Simulation summary

crystal & space group & system & functional & remark & result \\
\hline
a-In–Ga–Zn–O with cation ratio In:Ga:Zn = 1:4:1 & - & Ga atom (with a share of the trapped electrons; neighbours O at 1.92, 1.96 and 1.98 Å; nearest metal In at 2.78 Å; 1.61 Å from the defect) at an O vacancy (charge 0; the missing O was bonded to 3 In and 1 Ga; nearest metals Ga at 1.6 Å, In at 1.8 Å, In at 2.6 Å, In at 2.7 Å and Ga at 3.2 Å) & HSE06 ΔSCF on r2SCAN geometries & not checked against measurements; a learned potential made the glass & ΔBE(Ga 2p) relative to the Ga mean in the defect-free film -0.18 eV \\
1e⁻ reduction of aqueous [VOF(OH)(H$_{2}$O)$_{3}$]⁺ & - & - & ωB97M-V/SMD//B3LYP-D4 with 12 explicit outer waters & the method's mean absolute error on like measurements is 0.19 V; a structure keeps a stray imaginary mode & E° vs SHE 1.15 V \\
non-crystalline SiOCN with 11 atom % H (represented by Si$_{40}$O$_{40}$N$_{18}$C$_{10}$H$_{14}$) & - & reaction Si-O + HCl → Si-Cl + H-O of one molecule with one Si-O bond, at the bond giving the lowest saddle point located & PBE0-D3(BJ) on r2SCAN+rVV10 geometries & barely checked against measurements; the glass is a bond-switching model; probably about 0.2 eV too low, to judge by coupled cluster on molecules & transition-state energy above the molecule's lowest state beside the bond 0.97 eV \\
reaction Hf(N(CH3)2)3(NH2)(Cp)* → Hf(N(CH3)2)3(Cp)* + NH2* on Hf/N-terminated HfN(100) & - & - & harmonic transition-state theory on r2SCAN+rVV10//rev-vdW-DF2 & the same calculation in rev-vdW-DF2 missed its lab check on barriers; only an estimate, as no saddle converged & log10 of the forward rate constant in s⁻¹ at 200 °C 2.9; log10 of the forward rate constant in s⁻¹ at 300 °C 4.6; log10 of the forward rate constant in s⁻¹ at 400 °C 5.8; log10 of the reverse rate coefficient in s⁻¹ per surface site at 300 °C, for unit coverages of the reacting species 10.3 \\
SiH2(NHtBu)2 adsorbed on bare rutile TiO2(110) & - & coverage 0.65 per nm², reacted: its Si on 1 O, rearranged, and in the adsorbate 1 Si-H bond opened and 1 N-H bond formed & HSE06-D3//r2SCAN+rVV10 & not checked against measurements; electrons probably enter the slab's conduction band, so it's sensitive to the cell and method; depends on the slab's thickness; other products may be lower & E$_{ads}$ for reactive adsorption from the gas phase (negative if exothermic) -2.46 eV \\
a-In-Zn-O (cation ratio In:Zn = 5:1) & - & In atom (bonded to 6 O; 3.24 Å from the defect) at an O vacancy holding one H (charge +1; as H on metal; the missing O was bonded to 1 In and 2 Zn; nearest metals Zn at 1.8 Å, Zn at 1.9 Å, In at 2.0 Å, In at 3.2 Å and In at 3.7 Å) & DFT-r2SCAN & not checked against measurements; a learned potential made the glass; without the cell's charged background, about 0.2 eV higher per unit of positive charge; with the core hole its sign may differ & initial-state contribution to the In 1s binding energy shift from the average over In atoms in the defect-free film -0.21 eV; initial-state contribution to the In 1s binding energy shift, referenced to the same atom with no defect present -0.39 eV \\
amorphous ZrO2 on amorphous Al2O3 & - & Zr atom (bonded to 6 O at 2.02 to 2.27 Å; 4.2 Å from the defect's centre; 4.9 Å into the amorphous ZrO2 from the interface) at interstitial H (charge +1; 2.4 Å into the amorphous ZrO2 from the interface) in a stack & PBEsol ΔSCF on HSE06 geometries & atoms' shifts narrowly missed their lab check; one small model of the interface & zirconium 3d binding energy minus its average over the interior of the amorphous ZrO$_{2}$ lacking the defect 0.12 eV; initial-state contribution to the Zr 3d core-level shift relative to the mean line position inside defect-free amorphous ZrO$_{2}$ 0.08 eV; Zr 3d final-state shift, referenced to the mean peak position in the interior of the pristine amorphous ZrO$_{2}$ 0.04 eV \\
m-HfO$_{2}$ & - & substitutional Er impurity at the Hf site, q = -1 & DFT-r2SCAN & - & Er displacement from the ideal lattice site 0.03 Å \\
one adsorbed Zn atom on an Nb(110) substrate & - & - & RPBE & the same calculation in r2SCAN+rVV10 missed its lab check on barriers & lowest hopping diffusion barrier 0.105 eV \\
In replacing As near the interface of HfO$_{2}$ on In-terminated InAs(001) & - & interface 1 (HfO$_{2}$ on the upper cation-terminated (001) face of InAs), 8.2 Å into InAs, bonded to 4 In & TASK & one site in one model; shallow levels aren't counted & preferred charge state in the p-type limit (Fermi level at the InAs VBM) 1 e; most stable defect charge when the Fermi energy is at the bottom of the InAs conduction band -1 e \\
gaseous MgPhCl⁻ & - & doublet, anion of: chloro(phenyl)magnesium & ωB97X-D3(BJ) & - & vibrational zero-point energy 2.475 eV \\
one H guest atom on free-standing monolayer 1H-WSe$_{2}$ with a top-and-bottom pair of V_Se (closest possible) & - & activated complex for permeation & HSE06-D3(BJ) on r2SCAN+rVV10 geometries & - & total spin magnetic moment 1 μB; calculated electronic bandgap at the Gamma point (periodic sheet, 79 atoms) 0.88 eV \\
amorphous In-Ga-Zn oxide (In:Ga:Zn = 4:1:1) & - & Zn atom (bonded to 4 O; 2.36 Å from the defect) at interstitial H (charge -1; as a hydroxyl; nearest metals Zn at 2.4 Å, In at 2.7 Å, In at 3.1 Å, Ga at 3.1 Å and Ga at 3.2 Å) & DFT-r2SCAN & such values missed their lab check; a learned potential made the glass; it may ionize in a larger cell; metals trap two of the electrons, and in HSE06 such forms are almost never as stable as charge +1; includes a lasting rearrangement of the glass; the sign means little, as η is near 1 & C_Q(⁶⁷Zn) 9.6 MHz; η$_{Q}$ 0.97 \\
single H substituting for one O in amorphous In–Al oxide of composition In:Al = 2:1 & - & averaged across sites & HSE06 (relaxed in HSE06) + transition-state theory with r2SCAN prefactors & a learned potential made the glass; not checked against measurements; in r2SCAN it would probably ionise first at some sites & log10 k$_{hop}$(100 °C) in s⁻¹, minimum-E$_{a}$ H migration between metal cations, defect charge +1 -2.8; log10 k$_{hop}$(250 °C) in s⁻¹, minimum-E$_{a}$ H migration between metal cations, defect charge +1 1.8; log10 k$_{hop}$(400 °C) in s⁻¹, minimum-E$_{a}$ H migration between metal cations, defect charge +1 4.3 \\
adsorbate-free Ru(0001) & - & band of the in-plane vibration of H bonded to three Ru (the lower in wavenumber of 2 such; 3 modes per cell) at the reacting site before the step SiH2* → SiH* + H* (earlier: SiH4 dissociates at its bond to H, then the fragment gives H to the face), in-plane cell area of 1.0 nm² & r2SCAN+rVV10 & such values missed their lab check in r2SCAN+rVV10; one H had left the Si atom beforehand, which the equation doesn't show & harmonic frequency ω of the band's lowest-frequency mode 691 cm-1; upper end of the band's harmonic frequency range 697 cm-1 \\
Al & Fm$\bar{3}$m & Au_Al at the 60° 1/2⟨110⟩ dislocation, Burgers vector b = 1/2⟨110⟩, ξ = ⟨110⟩, glide on (111), linear defect density of 1 per 8.5 Å & DFT-PBEsol & - & nearest-neighbor distance of Au at the dislocation core 2.66 Å; Löwdin Q(Au), core site 0.76 e; separation between the most favourable binding site and the centre of the dislocation core 4.5 Å; Voronoi excess volume of its most favourable core site before segregation -0.4 % \\
V_O in TaN(001)/a-SiO$_{2}$/TaN(001) with 4.0 additional O/nm² & - & site in the amorphous SiO$_{2}$ film with 2 Si bonds, 5.8 Å from the electrode's outermost plane at interface 2, 8.0×10¹³ cm⁻² & LAK & one site in one model; not checked against measurements & formation energy at the Fermi energy of the electrode, using the O$_{2}$ molecule as the chemical potential reference 4.92 eV; scavenging energy for moving this site's O to an interstitial site inside the electrode (negative = favourable) 2.76 eV; E$_{scav}$(O), this site → pre-existing V_N in the electrode (negative = exothermic) 3.07 eV; energy to move O from this site to the nearer interface (negative if favorable) 1.08 eV \\
gaseous TiCl2(OH) & - & name: dichloro(hydroxo)titanium & binary-encounter-Bethe (BEB) theory on G0W0 levels//ωB97X-D3(BJ) & not checked against measurements & k$_{iz}$ (Maxwellian, T$_{e}$ = 2 eV) 2.5e-16 m³/s; k$_{iz}$ (Maxwellian, T$_{e}$ = 3 eV) 2.4e-15 m³/s; k$_{iz}$ (Maxwellian, T$_{e}$ = 5 eV) 1.7e-14 m³/s; k$_{iz}$ (Maxwellian, T$_{e}$ = 10 eV) 8.8e-14 m³/s \\
Mn at the Σ5 (001) twist grain boundary in fcc Cu & - & substituting for Cu, 3.13 solute atoms per nm² & r2SCAN + Landauer transport & this method missed its lab check on pure metals' clean boundaries; what a magnetic solute adds depends strongly on the functional; may not be converged & solute-induced increase in specific grain boundary resistance 0.072 fΩ m²; areal resistance 0.230 fΩ m²; mean electron reflectivity 20.3 %; area-normalised Landauer conductance, G/A 0.8823 ×10¹⁵ S/m² \\
amorphous Ga2O3 & - & Ga atom (bonded to 4 O; 3.08 Å from the defect) at an O vacancy holding one H (charge -1; as H on metal; the missing O was bonded to 3 Ga; nearest metals Ga at 1.4 Å, Ga at 1.5 Å, Ga at 2.6 Å, Ga at 2.8 Å and Ga at 3.4 Å) & HSE06 on r2SCAN geometries & such values missed their lab check; a learned potential made the glass; the structure isn't a minimum in HSE06; metals trap two of the electrons & C_Q (e²qQ/h) of ⁷¹Ga 30.4 MHz \\
CdTe (F-43m) at a substitutional Sb doping level of 9.0×10²⁰ cm⁻³ (Te-site dopant fraction x = 6.25%) & - & periodically repeated neutral impurity, at the pure host's r2SCAN+rVV10 lattice constants, SOC not included & TASK on r2SCAN geometries & not checked against measurements & E$_{V}$ − E$_{F}$ 0.145 eV; E$_{C}$ − E$_{F}$ 1.984 eV \\
the gas-phase oxidative addition Pt(CH3)2(CO) + CH3CH2I → Pt(C2H5)(CH3)2I(CO) & - & - & PBE0-D3(BJ)//ωB97X-D3(BJ) & the same calculation in ωB97M-V missed its lab check on activation energies; backside and radical paths weren't searched & enthalpy of activation at 298 K (singlet pathway, from separated reactants) 27.6 kJ/mol \\
magnesium at the coincidence-lattice interface between Cu(111) and the N-terminated (000$\bar{1}$) face of wurtzite-structure AlN & - & areal solute density 1/0.72 nm⁻², commensurate 13:9 surface cells, θ = 13.9°, ε(AlN) = -2.2%, -2.2% & RPBE & the same calculation in r2SCAN missed its lab check; an idealized interface, with no sites tried inside the AlN; the cell's two interfaces act on each other across the thin layer; the fracture surfaces are metastable; the conductor would break within itself first & change in ideal work of separation per segregant atom, Rice-Wang thermodynamic model, segregant on the Cu fracture surface (negative if embrittling) 0.78 eV \\
Zr$_{2}$Si & I4/mcm & disorder due to antisite defects, degree of long-range order η = 0.74, 1 for perfect order, 0 for a random alloy, no lattice vibrations, isotropic average & LDA + Kubo-Greenwood on PBEsol geometries & not checked against measurements & residual resistivity ρ$_{0}$ 175 μΩ-cm \\